{"formula": "amorphous Si3N4 surface terminated with 4.3 NH2 and 4.3 NH groups per nm²", "case": "band of the wag of NH2 bonded to Si (one mode per cell) at the reacting site before the step N-H* + SiMe3(NMe2) → N-SiMe3* + HNMe2, 1.2 nm² supercell", "xc": "PBEsol", "remark": "such values missed their lab check in r2SCAN+rVV10; one small patch, and a learned potential made the glass; less sure, as it couples to atoms that were held", "band position (harmonic approximation) [cm-1]": 667}
{"formula": "SiO2(101) (α-cristobalite, 4.9 single silanols/nm²)", "case": "band of the O-H stretch of weakly hydrogen-bonded OH bonded to Si (the lower in wavenumber of 2 such; one mode per cell) at the reacting site before the step Zr-O-H* + HfCl4 → Zr-O-HfCl3* + HCl (earlier: ZrCl4 binds at O-H and loses Cl as HCl, then H2O replaces the grafted group's Cl with OH, releasing HCl (three times)), 1.6 nm² supercell", "xc": "rev-vdW-DF2", "remark": "such values missed their lab check in r2SCAN+rVV10", "band position (harmonic approximation) [cm-1]": 3529}
{"formula": "Si(111) with a full monolayer of OH groups in on-top sites", "case": "band of the O-H stretch of weakly hydrogen-bonded OH bonded to Si (one mode per cell) at the reacting site after the step O-H* + MoO2Cl2 → O-MoO2Cl* + HCl, 1.2 nm² supercell", "xc": "rev-vdW-DF2", "remark": "an idealized termination; the product may have lower forms", "band position (harmonic approximation) [cm-1]": 3609}
{"formula": "a-InGaZnO4 terminated by OH at an areal density of 6.9 nm⁻²", "case": "band of the umbrella of CH3 bonded to N (mixed with the antisymmetric deformation of CH3 bonded to Si; 2 modes per cell) at the reacting site before the step O-H* + O-SiMe2(NMe2)* → (O)2SiMe2* + HNMe2 (earlier: SiMe2(NMe2)2 binds at O-H and loses NMe2 as HNMe2), 1.2 nm² supercell", "xc": "rev-vdW-DF2", "remark": "such values missed their lab check in r2SCAN+rVV10; one small patch, and a learned potential made the glass", "harmonic band position averaged over modes with intensities as weights [cm-1]": 1398}